Simulation summary

| crystal | space group | method | remark | formation energy [eV per atom] |
|---|---|---|---|---|
| Cd4ZnHgSe2Te4 | P3m1 | DFT-PBEsol | - | -0.4 |
| Sr2ZrTiO6 | I4/m | DFT-r2SCAN | - | -3.5 |
| Ir2PtNiGe4 | Pm | PET-OMat-S (machine-learned potential) | - | -0.4 |
| ReMn3Zn4 | P4/mmm | DFT-PBEsol | - | 0.2 |
| HfSi3O8 | Immm | DFT-PBE | - | -2.6 |
| pyrite-type PtP2 | - | PET-MAD-S 1.6 (machine-learned potential) | - | -0.8 |
| AuCuIn4 | I422 | DFT-r2SCAN | doubtful: it includes the strain energy of another functional's geometry | -0.1 |
| Pb2ZrTiO6 | P4mm | SCAN | - | -2.6 |
| HfZrTa2S8 | P2/m | PBE+D3(BJ) | - | -1.4 |
| SnHfO4 | P-42_1m | DFT-r2SCAN | - | -2.8 |
| La2AgInSb4 | P-4m2 | PET-OMAD-S (machine-learned potential) | doubtful: it relaxed to a cell whose proportions differ from the given one's by over 8% | -0.6 |
| Pb2SnTiO6 | Fm-3m | DFT-r2SCAN | doubtful: it includes the strain energy of another functional's geometry | -2.1 |